Relaxed structures from a DFT study of interstitial O near the interface of SiO2 on Si0.75Ge0.25(001) strained to Si

They can include metastable forms and reference structures, such as a clean host or a free molecule. Learned potentials proposed many of the starting structures, and made any amorphous part.

A periodic cell (Ge20H6O70Si113, charge -2), relaxed in r2SCAN:
209
Lattice="10.8886 0 0 0 10.8886 0 0.5327 0.1803 30.2467" pbc="T T T"
O 8.319 2.711 0.249
Si 1.682 7.137 0.504
Si 1.307 1.449 0.711
Si 4.426 4.115 0.665
Si 7.6 7.394 0.73
Si 3.857 9.232 0.697
Si 7.249 1.56 0.784
Si 9.428 3.786 0.849
Si 9.24 9.138 0.772
Si 2.823 5.444 1.807
Si 5.707 8.204 1.812
Si 2.881 0.193 1.87
Si 8.369 5.545 1.99
Si 0.178 8.233 1.966
Si 5.729 2.802 2.088
Si 8.329 10.868 2.108
Si 10.909 2.644 2.219
O 3.164 8.468 2.292
Si 4.051 7.068 3.103
Si 1.783 9.439 3.205
Si 4.233 1.451 3.322
Si 1.526 4.104 3.304
Si 7.015 4.208 3.427
Si 9.755 6.849 3.373
Si 6.879 9.532 3.368
Si 9.639 1.27 3.56
Ge 5.434 5.546 4.618
Si 2.888 2.788 4.719
Si 8.319 8.201 4.712
Ge 0.227 10.728 4.717
Si 8.321 2.771 4.774
Ge 0.171 5.438 4.767
Ge 5.511 10.893 4.752
Si 2.873 8.164 4.863
Ge 1.5 1.376 6.101
Si 4.23 4.123 6.128
Ge 6.921 6.822 6.091
Ge 6.927 1.409 6.155
Si 9.676 4.075 6.174
Ge 1.511 6.818 6.235
Si 4.193 9.534 6.207
Si 9.65 9.522 6.155
Si 0.147 2.727 7.537
Si 5.542 2.767 7.53
Si 8.299 5.452 7.497
Si 5.589 8.198 7.538
Si 2.847 10.917 7.538
Si 8.306 10.891 7.525
Si 2.892 5.426 7.567
Si 10.972 8.179 7.558
Si 4.191 1.405 8.881
Si 9.646 1.381 8.898
Si 1.524 4.057 8.902
Si 6.957 4.088 8.878
Si 4.22 6.843 8.909
Si 9.632 6.801 8.891
Si 1.488 9.529 8.883
Si 6.944 9.544 8.902
Si 8.298 8.17 10.242
Si 2.889 2.745 10.291
Si 8.307 2.755 10.279
Ge 5.583 5.44 10.284
Ge 11.006 5.408 10.261
Si 2.859 8.211 10.272
Ge 5.53 10.914 10.264
Ge 10.998 10.87 10.29
Ge 1.535 1.372 11.686
Ge 6.898 1.423 11.695
Si 4.227 4.081 11.7
Si 9.661 4.07 11.699
Ge 1.516 6.798 11.666
Ge 6.974 6.834 11.704
Si 9.607 9.482 11.652
Si 4.171 9.576 11.682
Si 11.04 2.723 13.049
Si 10.943 8.108 13.01
Si 5.554 8.241 13.001
Si 8.229 10.832 12.989
Si 2.913 5.442 13.07
Si 8.339 5.434 13.097
Si 2.861 10.906 13.139
Si 5.542 2.787 13.161
Si 9.611 1.294 14.258
Si 1.421 9.434 14.32
Si 1.556 4.062 14.409
Si 4.265 6.895 14.377
Si 6.881 9.533 14.428
Si 6.982 4.136 14.505
Si 9.649 6.803 14.5
Si 4.187 1.425 14.561
Si 10.897 10.753 15.591
Si 8.375 2.654 15.71
Si 2.802 8.163 15.708
Ge 11.092 5.415 15.822
Ge 5.768 5.74 15.841
Si 8.27 8.221 15.807
Si 3.025 2.977 15.944
Ge 5.583 10.923 15.907
O 1.074 0.877 16.325
Si 10.078 3.62 16.989
Si 4.208 4.605 17.081
Si 1.816 6.575 17.124
Si 3.958 9.618 17.094
Si 9.416 9.756 17.096
Si 7.302 1.162 17.157
Si 0.813 2.011 17.451
O 2.32 2.628 17.453
Ge 6.932 7.18 17.502
O 3.029 5.607 17.662
O 8.371 10.905 17.666
H 3.037 10.538 17.821
O 5.014 3.978 18.355
H 9.656 3.981 18.356
O 1.107 7.212 18.449
O 9.995 8.97 18.424
O 6.805 2.009 18.466
Si 5.331 8.563 18.605
O 11.214 1.228 18.785
Si 6.315 3.409 19.113
O 7.542 4.479 19.165
O 9.587 6.418 19.192
Si 10.63 7.672 19.168
Si 8.002 6.036 19.382
O 5.928 9.85 19.463
O 4.727 7.539 19.753
Si 10.918 1.239 20.366
O 5.835 3.115 20.613
O 9.325 1.174 20.717
O 11.039 8.132 20.665
O 0.66 2.601 20.935
O 4.643 0.79 21.027
O 7.75 6.343 20.973
Si 5.63 10.404 20.959
O 0.696 10.775 20.977
O 3.251 2.969 21.256
Si 4.545 7.664 21.362
Si 4.713 2.348 21.477
Si 10.93 9.434 21.618
O 7.032 10.886 21.575
O 1.579 4.965 21.656
O 3.024 7.263 21.73
Si 8.588 0.249 21.842
Si 1.779 3.348 21.823
O 4.921 9.191 21.781
O 9.347 9.708 21.86
O 5.503 6.65 22.165
Si 7.006 6.118 22.404
Si 2.326 6.071 22.576
O 6.999 4.556 22.858
O 5.22 2.531 23.004
O 0.787 9.16 23.012
O 8.733 0.965 23.269
O 1.531 2.822 23.325
O 3.471 5.238 23.357
O 7.654 6.996 23.598
O 1.341 6.697 23.683
Si 6.221 3.506 23.835
H 1.971 3.235 24.078
Si 0.641 8.063 24.192
O 9.986 7.734 24.423
Si 8.101 1.203 24.735
O 7.227 2.567 24.672
O 5.359 4.375 24.889
Si 3.931 5.12 24.899
Si 8.556 7.231 24.928
O 7.194 10.805 25.152
O 4.061 6.588 25.536
O 1.291 8.627 25.532
O 2.771 4.198 25.561
O 9.355 1.43 25.719
O 8.693 5.814 25.706
O 7.972 8.386 25.905
O 5.456 8.831 25.952
H 2.835 10.575 25.982
Si 6.89 9.572 26.185
O 0.771 2.699 26.367
Si 2.142 9.461 26.639
Si 4.547 7.67 26.653
Si 10.166 2.247 26.853
Si 2.043 3.565 26.87
O 9.338 3.612 27.147
Si 8.95 5.188 27.187
O 3.233 8.406 27.23
O 3.115 2.613 27.601
O 5.265 4.15 27.648
O 5.391 6.826 27.749
O 1.129 10.053 27.742
O 6.936 10.201 27.669
O 1.611 4.785 27.813
O 10.172 6.026 27.856
O 5.372 1.435 27.974
O 7.584 5.353 28.014
O 10.342 1.226 28.089
Si 4.578 2.804 28.278
Si 6.007 5.438 28.333
Si 6.11 0.202 28.775
Si 0.544 5.543 28.773
Si 11.087 10.85 28.806
O 10.022 9.814 29.441
O 1.317 6.766 29.458
H 7.883 7.292 29.541
O 5.061 10.153 29.525
O 7.188 0.937 29.733
O 10.852 4.468 29.814
O 4.466 3.106 29.859
O 5.784 5.359 29.931
O 1.07 0.503 30.033
H 2.252 2.685 30.021
O 3.316 8.38 30.123

A periodic cell (Ge20H6O70Si113, charge -2), relaxed in r2SCAN:
209
Lattice="10.8886 0 0 0 10.8886 0 0.5327 0.1803 30.2467" pbc="T T T"
O 2.864 8.197 0.129
O 8.362 2.713 0.227
Si 4.467 3.998 0.571
Si 1.724 7.094 0.611
Si 3.982 9.316 0.634
Si 1.384 1.351 0.74
Si 7.613 7.402 0.677
Si 7.294 1.561 0.757
Si 9.478 3.774 0.844
Si 9.265 9.124 0.753
Si 2.866 5.274 1.711
Si 5.718 8.167 1.803
Si 2.869 0.046 1.998
Si 8.38 5.54 1.956
Si 0.173 8.222 2.009
Si 5.737 2.754 2.068
Si 8.318 10.831 2.086
Si 0.065 2.603 2.191
Si 4.438 6.56 2.975
Si 4.245 1.423 3.337
Si 1.542 4.074 3.299
Si 7.047 4.167 3.386
Si 9.73 6.837 3.381
Si 6.868 9.515 3.381
Si 1.383 9.714 3.389
Si 9.562 1.336 3.521
O 3.387 7.592 3.673
Si 2.896 2.777 4.701
Ge 5.58 5.445 4.728
Si 8.318 8.208 4.697
Si 8.291 2.787 4.801
Ge 0.155 5.419 4.75
Ge 5.508 10.881 4.777
Ge 10.935 0.047 4.886
Si 2.637 8.421 4.856
Si 4.186 4.112 6.147
Ge 6.911 1.415 6.18
Ge 1.527 1.456 6.181
Si 9.659 4.083 6.192
Ge 1.464 6.865 6.205
Ge 6.953 6.885 6.15
Si 9.588 9.503 6.209
Si 4.138 9.576 6.233
Si 5.516 2.775 7.545
Si 8.293 5.447 7.529
Si 2.859 5.469 7.546
Si 5.522 8.213 7.545
Si 10.997 2.764 7.578
Si 10.942 8.178 7.583
Si 2.821 10.929 7.592
Si 8.266 10.897 7.56
Si 4.159 1.437 8.908
Si 9.616 1.397 8.912
Si 1.503 4.099 8.908
Si 6.939 4.089 8.886
Si 9.6 6.818 8.921
Si 4.183 6.854 8.919
Si 1.458 9.53 8.903
Si 6.895 9.549 8.913
Si 8.248 8.181 10.243
Si 2.849 2.77 10.295
Si 8.277 2.76 10.278
Ge 5.539 5.431 10.28
Ge 10.975 5.421 10.278
Si 2.825 8.216 10.274
Ge 5.492 10.929 10.276
Ge 10.95 10.864 10.298
Ge 1.497 1.381 11.683
Ge 6.879 1.434 11.713
Si 4.191 4.076 11.713
Si 9.627 4.066 11.703
Ge 1.498 6.808 11.687
Ge 6.936 6.833 11.705
Si 9.561 9.474 11.665
Si 4.13 9.58 11.685
Si 10.992 2.724 13.043
Si 10.899 8.11 13.004
Si 5.51 8.239 12.991
Si 8.195 10.817 12.989
Si 2.885 5.425 13.075
Si 8.303 5.423 13.088
Si 2.822 10.902 13.129
Si 5.494 2.783 13.162
Si 9.572 1.287 14.251
Si 1.386 9.429 14.31
Si 1.524 4.048 14.399
Si 4.23 6.891 14.371
Si 6.842 9.523 14.421
Si 6.946 4.126 14.494
Si 9.612 6.802 14.484
Si 4.142 1.423 14.55
Si 10.855 10.741 15.573
Si 8.337 2.644 15.696
Si 2.768 8.16 15.697
Ge 11.05 5.404 15.801
Ge 5.732 5.73 15.826
Si 8.24 8.219 15.785
Si 2.989 2.971 15.929
Ge 5.534 10.913 15.895
O 1.038 0.863 16.309
Si 10.042 3.611 16.972
Si 7.259 1.152 17.14
Si 4.171 4.599 17.066
Si 1.778 6.565 17.101
Si 3.923 9.603 17.1
Si 9.378 9.752 17.082
Si 0.779 2.005 17.423
O 2.287 2.618 17.444
Ge 6.909 7.169 17.476
O 2.992 5.601 17.649
O 8.328 10.896 17.656
H 3.006 10.514 17.842
O 4.975 3.975 18.349
H 9.629 3.963 18.345
O 1.076 7.212 18.428
O 9.953 8.967 18.42
O 6.765 1.999 18.457
Si 5.324 8.548 18.594
O 11.182 1.225 18.765
Si 6.282 3.404 19.093
Si 10.6 7.667 19.146
O 7.512 4.469 19.154
O 9.565 6.408 19.179
Si 7.976 6.028 19.35
O 5.927 9.833 19.46
O 4.757 7.517 19.762
Si 10.901 1.231 20.341
O 5.811 3.119 20.604
O 11.017 8.122 20.649
O 9.312 1.162 20.715
O 0.642 2.588 20.926
O 4.647 0.777 21.025
O 7.732 6.336 20.951
Si 5.634 10.39 20.951
O 0.688 10.768 20.951
O 3.235 2.936 21.275
Si 4.564 7.655 21.363
Si 4.708 2.333 21.468
O 1.582 4.955 21.618
Si 10.932 9.427 21.593
O 7.031 10.867 21.587
O 3.037 7.256 21.717
Si 8.587 0.238 21.842
Si 1.759 3.336 21.806
O 4.925 9.184 21.786
O 9.357 9.704 21.883
O 5.516 6.659 22.205
Si 7.021 6.106 22.388
Si 2.326 6.059 22.535
O 7.014 4.542 22.843
O 5.226 2.517 22.997
O 0.821 9.155 22.978
O 8.735 0.965 23.27
O 1.487 2.849 23.322
O 3.468 5.227 23.325
O 1.336 6.675 23.647
O 7.713 6.958 23.585
Si 6.228 3.498 23.815
H 1.949 3.262 24.058
Si 0.682 8.062 24.155
O 10.026 7.778 24.436
Si 8.119 1.215 24.734
O 7.224 2.565 24.678
O 5.366 4.382 24.861
Si 3.943 5.134 24.858
Si 8.608 7.218 24.908
O 7.234 10.806 25.183
O 4.08 6.604 25.498
O 1.382 8.603 25.486
O 2.782 4.239 25.552
O 9.375 1.463 25.717
O 8.794 5.815 25.705
O 7.987 8.352 25.893
O 5.478 8.833 25.951
H 2.897 10.562 25.986
Si 6.927 9.548 26.173
O 0.804 2.728 26.376
Si 4.574 7.659 26.63
Si 2.188 9.442 26.613
Si 10.202 2.26 26.852
Si 2.085 3.587 26.86
O 9.387 3.624 27.183
Si 9.023 5.205 27.193
O 3.274 8.397 27.254
O 3.171 2.608 27.54
O 5.351 4.119 27.577
O 5.41 6.799 27.724
O 1.149 10.02 27.702
O 6.983 10.132 27.684
O 5.44 1.388 27.821
O 1.694 4.794 27.848
O 10.245 6.037 27.883
O 7.639 5.385 27.994
O 10.391 1.22 28.074
Si 4.657 2.763 28.164
Si 6.058 5.414 28.286
Si 6.19 0.233 28.706
Si 0.619 5.552 28.8
Si 11.134 10.836 28.776
O 10.064 9.818 29.429
O 1.39 6.771 29.524
H 7.89 7.309 29.487
O 5.1 10.251 29.528
O 7.232 0.994 29.663
O 4.6 2.972 29.758
O 10.926 4.469 29.829
O 5.809 5.293 29.879
O 1.162 0.47 29.979
H 2.449 2.586 30.112

A periodic cell (Ge20H6O70Si113), relaxed in r2SCAN:
209
Lattice="10.8886 0 0 0 10.8886 0 0.5327 0.1803 30.2467" pbc="T T T"
O 2.848 8.171 0.148
O 8.346 2.693 0.244
Si 4.448 3.986 0.552
Si 1.702 7.069 0.598
Si 3.969 9.293 0.624
Si 1.352 1.315 0.737
Si 7.27 1.539 0.741
Si 7.599 7.374 0.653
Si 9.251 9.106 0.732
Si 9.47 3.758 0.827
Si 2.845 5.262 1.707
Si 5.707 8.131 1.795
Si 8.369 5.526 1.942
Si 2.853 0.023 1.995
Si 0.162 8.204 1.999
Si 5.718 2.737 2.055
Si 8.3 10.817 2.074
Si 0.048 2.591 2.194
Si 4.412 6.545 2.968
Si 4.231 1.399 3.335
Si 1.522 4.065 3.305
Si 7.024 4.156 3.371
Si 9.719 6.816 3.375
Si 6.848 9.498 3.37
Si 1.363 9.693 3.387
Si 9.544 1.317 3.513
O 3.403 7.628 3.654
Si 2.879 2.76 4.71
Ge 5.554 5.426 4.718
Si 8.302 8.189 4.704
Si 8.286 2.787 4.787
Ge 0.164 5.429 4.755
Ge 5.512 10.882 4.773
Ge 10.913 0.029 4.878
Si 2.638 8.422 4.85
Si 4.176 4.101 6.147
Ge 6.922 6.861 6.13
Ge 1.498 1.435 6.166
Ge 6.907 1.416 6.168
Si 9.658 4.09 6.173
Ge 1.47 6.867 6.204
Si 9.574 9.496 6.209
Si 4.138 9.583 6.223
Si 5.523 2.773 7.546
Si 2.858 5.473 7.547
Si 8.283 5.457 7.516
Si 5.525 8.21 7.539
Si 2.815 0.053 7.585
Si 10.998 2.762 7.571
Si 10.944 8.18 7.584
Si 8.264 10.908 7.56
Si 4.161 1.435 8.908
Si 9.622 1.391 8.922
Si 1.499 4.101 8.906
Si 6.934 4.098 8.893
Si 4.19 6.849 8.923
Si 9.6 6.813 8.916
Si 1.453 9.54 8.908
Si 6.89 9.556 8.909
Si 8.258 8.187 10.25
Si 2.858 2.781 10.302
Si 8.281 2.766 10.296
Ge 10.98 5.429 10.282
Ge 5.559 5.452 10.296
Si 2.831 8.22 10.286
Ge 5.497 10.934 10.281
Ge 10.972 10.885 10.313
Ge 1.512 1.395 11.696
Ge 6.872 1.436 11.71
Si 4.203 4.098 11.716
Si 9.637 4.081 11.713
Ge 1.493 6.814 11.684
Ge 6.948 6.847 11.717
Si 9.574 9.495 11.663
Si 4.143 9.588 11.696
Si 10.917 8.123 13.019
Si 5.531 8.254 13.012
Si 8.201 10.846 13
Si 11.016 2.738 13.063
Si 8.316 5.447 13.107
Si 2.891 5.459 13.085
Si 2.837 10.924 13.148
Si 5.519 2.799 13.174
Si 9.585 1.306 14.266
Si 1.4 9.448 14.326
Si 1.536 4.075 14.419
Si 4.246 6.909 14.389
Si 6.86 9.544 14.44
Si 6.961 4.149 14.515
Si 9.631 6.815 14.508
Si 4.167 1.434 14.572
Si 10.879 10.768 15.597
Si 8.355 2.667 15.719
Si 2.786 8.181 15.715
Ge 11.072 5.426 15.829
Ge 5.752 5.755 15.849
Si 8.259 8.237 15.81
Ge 5.559 10.93 15.919
Si 3.008 2.989 15.953
O 1.061 0.908 16.296
Si 10.062 3.631 16.996
Si 4.192 4.617 17.09
Si 1.8 6.59 17.128
Si 3.94 9.625 17.115
Si 9.404 9.771 17.109
Si 7.28 1.172 17.164
Si 0.796 2.018 17.448
O 2.303 2.638 17.456
Ge 6.929 7.189 17.499
O 3.013 5.621 17.657
O 8.352 10.917 17.663
H 3.016 10.549 17.831
O 4.999 3.99 18.357
H 9.641 3.993 18.361
O 1.095 7.234 18.444
O 9.978 8.981 18.431
O 6.781 2.017 18.468
Si 5.335 8.568 18.615
O 11.187 1.209 18.76
Si 6.301 3.419 19.116
O 7.531 4.485 19.146
O 9.582 6.425 19.18
Si 10.62 7.683 19.174
Si 8.001 6.036 19.374
O 5.937 9.857 19.46
O 4.766 7.528 19.761
Si 10.913 1.236 20.349
O 5.829 3.133 20.619
O 9.325 1.173 20.719
O 11.032 8.135 20.67
O 0.662 2.606 20.887
O 4.655 0.794 21.02
O 7.746 6.339 20.963
Si 5.641 10.408 20.961
O 0.702 10.778 20.962
O 3.248 2.96 21.26
Si 4.569 7.665 21.369
Si 4.713 2.347 21.477
O 1.585 4.968 21.61
Si 10.942 9.443 21.617
O 7.042 10.882 21.585
O 3.042 7.264 21.713
Si 8.596 0.252 21.85
Si 1.768 3.35 21.79
O 4.932 9.195 21.781
O 9.365 9.717 21.888
O 5.523 6.665 22.198
Si 7.024 6.108 22.401
Si 2.331 6.067 22.534
O 7.014 4.545 22.854
O 5.224 2.526 23.006
O 0.822 9.168 23.003
O 8.736 0.976 23.278
O 1.487 2.841 23.296
O 3.472 5.23 23.322
O 1.347 6.684 23.649
O 7.713 6.965 23.591
Si 6.227 3.503 23.827
H 1.949 3.243 24.039
Si 0.684 8.061 24.169
O 10.03 7.763 24.449
Si 8.106 1.21 24.738
O 7.217 2.565 24.692
O 5.364 4.388 24.872
Si 3.936 5.129 24.857
Si 8.608 7.215 24.915
O 7.218 10.799 25.177
O 2.777 4.22 25.543
O 4.054 6.593 25.514
O 1.377 8.595 25.508
O 9.354 1.44 25.739
O 8.777 5.806 25.713
O 7.988 8.347 25.901
O 5.471 8.816 25.944
H 2.885 10.568 26.003
Si 6.918 9.536 26.16
O 0.785 2.716 26.369
Si 4.562 7.651 26.631
Si 2.186 9.438 26.624
Si 2.068 3.574 26.842
Si 10.187 2.248 26.853
O 9.376 3.611 27.198
Si 9.002 5.19 27.193
O 3.276 8.402 27.272
O 3.142 2.595 27.547
O 5.327 4.106 27.586
O 5.397 6.792 27.734
O 1.151 10.008 27.729
O 6.965 10.117 27.679
O 5.413 1.375 27.828
O 1.677 4.784 27.835
O 10.216 6.023 27.904
O 7.623 5.365 28.008
O 10.39 1.218 28.091
Si 4.629 2.75 28.158
Si 6.039 5.404 28.279
Si 6.17 0.215 28.689
Si 0.604 5.532 28.784
Si 11.111 10.818 28.773
O 10.029 9.795 29.417
O 1.368 6.751 29.526
H 7.884 7.294 29.464
O 5.091 10.233 29.535
O 7.213 0.969 29.661
O 4.568 2.957 29.761
O 10.933 4.445 29.833
O 5.79 5.285 29.883
O 1.099 0.422 30.029
H 2.428 2.537 30.103

A periodic cell (Ge20H6O70Si113), relaxed in r2SCAN:
209
Lattice="10.8886 0 0 0 10.8886 0 0.5327 0.1803 30.2467" pbc="T T T"
O 2.939 8.181 0.05
O 8.36 2.791 0.253
Si 1.943 6.907 0.298
Si 4.484 4.048 0.588
Si 3.983 9.332 0.62
Si 1.287 1.297 0.702
Si 7.296 1.621 0.747
Si 7.423 7.406 0.775
Si 9.042 9.182 0.784
Si 9.459 3.869 0.875
O 0.653 7.322 1.15
Si 2.931 5.364 1.784
Si 2.814 0.036 1.958
Si 5.703 2.745 2.049
Si 8.295 5.577 2.019
Si 5.579 8.233 1.979
Si 8.254 0.031 2.131
Si 0.054 2.638 2.169
Si 10.751 8.337 2.151
Si 4.19 1.417 3.318
Si 1.504 4.126 3.275
Si 4.193 6.792 3.254
Si 6.967 4.176 3.405
Si 1.438 9.599 3.368
Si 6.819 9.603 3.444
Si 9.612 1.329 3.531
Si 9.564 6.869 3.52
Si 2.837 8.184 4.65
Si 2.852 2.801 4.694
Ge 5.465 0.061 4.815
Si 8.292 2.794 4.788
Ge 0.125 5.449 4.752
Ge 5.504 5.47 4.758
Si 8.198 8.248 4.817
Ge 0.099 10.867 4.87
Ge 1.51 6.86 6.142
Si 4.116 9.518 6.148
Ge 1.502 1.442 6.162
Ge 6.911 1.443 6.186
Si 4.162 4.101 6.164
Si 9.65 4.093 6.183
Ge 6.872 6.862 6.204
Si 9.584 9.523 6.228
Si 8.283 5.458 7.533
Si 10.981 8.182 7.547
Si 2.817 10.902 7.538
Si 5.525 2.786 7.559
Si 10.99 2.758 7.572
Si 2.841 5.47 7.552
Si 5.484 8.222 7.568
Si 8.264 10.926 7.574
Si 4.164 1.403 8.879
Si 9.614 1.404 8.938
Si 1.488 4.096 8.909
Si 6.928 4.11 8.912
Si 9.628 6.818 8.896
Si 4.16 6.852 8.941
Si 1.452 9.544 8.902
Si 6.885 9.561 8.911
Si 8.269 8.187 10.232
Si 2.859 2.76 10.28
Si 8.274 2.775 10.312
Ge 10.979 5.429 10.286
Ge 5.549 5.462 10.305
Si 2.814 8.226 10.299
Ge 5.498 10.935 10.286
Ge 10.968 10.886 10.311
Ge 1.512 1.393 11.693
Ge 6.867 1.438 11.718
Si 4.197 4.086 11.707
Si 9.634 4.088 11.722
Ge 1.484 6.814 11.694
Ge 6.955 6.853 11.711
Si 9.57 9.495 11.659
Si 4.142 9.589 11.699
Si 10.908 8.123 13.024
Si 5.535 8.256 13.011
Si 8.199 10.844 13
Si 11.018 2.738 13.063
Si 2.889 5.451 13.081
Si 8.313 5.453 13.113
Si 2.835 10.925 13.15
Si 5.513 2.801 13.178
Si 9.585 1.305 14.263
Si 1.398 9.446 14.326
Si 1.536 4.074 14.423
Si 4.25 6.902 14.383
Si 6.859 9.545 14.444
Si 6.957 4.15 14.517
Si 9.626 6.818 14.516
Si 4.163 1.435 14.577
Si 10.879 10.768 15.596
Si 8.354 2.667 15.716
Si 2.786 8.175 15.709
Ge 11.071 5.426 15.832
Si 8.257 8.24 15.818
Ge 5.752 5.755 15.853
Ge 5.557 10.93 15.922
Si 3.007 2.99 15.96
O 1.062 0.912 16.29
Si 10.06 3.629 16.996
Si 4.191 4.618 17.096
Si 1.799 6.59 17.13
Si 3.938 9.619 17.112
Si 9.405 9.775 17.113
Si 7.279 1.174 17.163
Si 0.794 2.015 17.447
O 2.3 2.637 17.461
Ge 6.929 7.19 17.506
O 3.011 5.623 17.662
O 8.352 10.921 17.665
H 3.009 10.54 17.825
O 5.001 3.996 18.364
H 9.641 3.993 18.362
O 1.095 7.241 18.444
O 9.979 8.988 18.437
O 6.781 2.022 18.466
Si 5.332 8.567 18.618
O 11.183 1.195 18.753
Si 6.307 3.425 19.117
O 7.539 4.488 19.143
O 9.585 6.436 19.197
Si 10.624 7.693 19.182
Si 8.004 6.039 19.382
O 5.932 9.862 19.454
O 4.769 7.532 19.772
Si 10.919 1.247 20.344
O 5.843 3.139 20.622
O 9.334 1.191 20.724
O 11.046 8.153 20.674
O 0.673 2.63 20.847
O 4.654 0.804 21.008
O 7.743 6.326 20.973
Si 5.642 10.419 20.953
O 0.71 10.798 20.975
O 3.257 2.983 21.237
Si 4.574 7.677 21.38
Si 4.714 2.357 21.467
O 1.593 4.988 21.613
Si 10.95 9.459 21.625
O 7.046 10.896 21.567
O 3.048 7.28 21.73
Si 8.598 0.264 21.845
Si 1.773 3.367 21.764
O 4.939 9.21 21.783
O 9.37 9.73 21.883
O 5.529 6.681 22.215
Si 7.024 6.109 22.415
Si 2.334 6.083 22.547
O 6.996 4.549 22.879
O 5.21 2.526 23.002
O 0.821 9.184 23.016
O 8.726 0.98 23.279
O 1.484 2.837 23.259
O 3.47 5.246 23.343
O 7.73 6.964 23.595
O 1.347 6.7 23.66
Si 6.208 3.495 23.837
H 1.937 3.238 24.008
Si 0.691 8.079 24.186
O 10.039 7.782 24.474
Si 8.072 1.186 24.733
O 7.196 2.548 24.697
O 5.338 4.36 24.893
Si 3.909 5.099 24.881
Si 8.618 7.213 24.924
O 7.177 10.77 25.138
O 2.738 4.161 25.517
O 1.395 8.61 25.523
O 4.024 6.543 25.585
O 8.794 5.796 25.706
O 9.296 1.378 25.768
O 7.985 8.338 25.911
O 5.468 8.793 25.95
H 2.828 10.603 26.13
Si 6.909 9.526 26.154
O 0.827 2.471 26.266
Si 4.57 7.632 26.658
Si 2.167 9.421 26.69
Si 10.21 2.167 26.829
Si 2.069 3.381 26.766
O 9.493 3.595 27.156
Si 9.069 5.168 27.174
O 3.294 8.4 27.297
O 3.228 2.503 27.463
O 5.361 4.128 27.607
O 5.458 6.798 27.744
O 6.985 10.147 27.658
O 1.536 4.446 27.821
O 10.3 6.013 27.846
O 1.103 9.907 27.818
O 5.492 1.439 27.927
O 7.695 5.33 28.016
O 10.384 1.17 28.101
Si 4.644 2.786 28.188
Si 6.107 5.41 28.291
Si 6.255 0.244 28.716
Si 0.683 5.469 28.708
Si 11.038 10.75 28.82
O 1.786 6.574 29.151
O 9.914 9.76 29.45
H 7.661 7.336 29.591
O 5.195 10.26 29.576
O 7.33 0.978 29.671
O 4.448 3.094 29.772
O 5.857 5.304 29.898
H 2.344 2.42 29.953
O 10.944 4.672 29.955
O 0.976 0.344 30.118
